Crystal, System, Functional, Remark, Atoms-in-molecules (AIM) charge of the reacting W atom at the transition state [e], Atoms-in-molecules (AIM) charge of the reacting C atom at the transition state [e], Atoms-in-molecules (AIM) charge of the reacting H atom at the transition state [e]
bare W(110) surface, "reaction Hf(NMe2)4 → C8H23HfN4* + H* (by C-H scission; Hf(NMe2)4 = tetrakis(dimethylamido)hafnium) at a full inhibitor layer of chlorotrimethylsilane (bound by SiMe3Cl → SiC3H9* + Cl*; 2.0 per nm²), 1.48 nm² cell", r2SCAN+rVV10, "the inhibitors move aside, over an unknown barrier", 0.15, 0.47, -0.34